First-principles data

Formula	Space group	System	Theory	Centre-to-centre vertical distance between the film's highest and lowest atoms other than hydrogen [angstrom]	Shortest distance between non-H atoms [angstrom]
Ge4Si	C2/m	(100) slab, 11.5 Å film, hydrogen-capped	DFT (PBEsol)	10.30	2.350
SnSiGe2	R3m	(11-20) slab, 4.2 Å film, hydrogen-capped	DFT (PBE)	2.172	2.411
BC8 carbon	-	(001) slab, 8.9 Å film, hydrogen-capped	DFT (r2SCAN)	7.446	1.447
SiGe	P63mc	(10-10) slab, 13.6 Å film, hydrogen-capped	DFT (r2SCAN)	12.49	2.352
Ge3Sn	P3m1	(11-20) slab, 4.2 Å film, hydrogen-capped	DFT (r2SCAN)	2.151	2.427
SiSn	Pmm2	(100) slab, 6.3 Å film, hydrogen-capped	DFT (PBEsol)	4.306	2.338
SnGe	Pmma	(001) slab, 6.2 Å film, hydrogen-capped	DFT (PBEsol)	4.336	2.538
lonsdaleite-type elemental tin	-	(0001) slab, 3.8 Å film, hydrogen-capped	DFT (PBEsol)	0.841	2.788
SnSi5	P3m1	(11-20) surface, 7.9 Å film, hydrogen-capped	DFT (PBEsol)	6.358	2.342
diamond cubic elemental silicon	-	(001) slab, 5.4 Å film, hydrogen-capped	DFT (PBEsol)	4.027	2.341
3C-SiC	F-43m	(110) surface, 7.7 Å film, hydrogen-capped	DFT (PBEsol)	6.149	1.871
zinc-blende tin monocarbide	F-43m	(110) slab, 9.0 Å film, hydrogen-capped	DFT (PBE)	7.165	2.174
SnGe2	P-3m1	(10-11) surface, 6.9 Å film, hydrogen-capped	DFT (PBEsol)	4.391	2.450
Si5C	I-4m2	(100) slab, 3.6 Å film, hydrogen-capped	DFT (r2SCAN)	2.772	1.897
hexagonal-diamond germanium	-	(0001) slab, 10.1 Å film, hydrogen-capped	DFT (PBE)	7.428	2.476
SnSi2Ge3	P3m1	(11-20) slab, 6.2 Å film, hydrogen-capped	DFT (PBE)	4.360	2.375
GeSi2	Imm2	(010) slab, 11.7 Å film, hydrogen-capped	DFT (r2SCAN)	9.666	2.346
Ge3Si	R3m	(11-20) surface, 12.0 Å film, hydrogen-capped	DFT (PBE)	10.05	2.406
SnSi3	Fmm2	(010) surface, 14.4 Å film, hydrogen-capped	DFT (PBEsol)	13.10	2.356
Sn2GeSi	R3m	(11-20) slab, 6.3 Å film, hydrogen-capped	DFT-LDA	4.517	2.399
Sn3GeSi2	Imm2	(010) slab, 4.3 Å film, hydrogen-capped	DFT (PBE)	2.120	2.495
Ge5Sn	P3m1	(11-20) slab, 6.2 Å film, hydrogen-capped	DFT (PBEsol)	4.308	2.445
Si2GeSn	P3m1	(11-20) slab, 6.1 Å film, hydrogen-capped	DFT (PBEsol)	4.210	2.393
SnGe4	C2/m	(100) slab, 12.1 Å film, hydrogen-capped	DFT (PBE)	11.08	2.443